Computed values

In2GaAl2P5 (I-4m2) by MACE-MPA-0 (machine-learned potential) => formation enthalpy -0.41 eV/atom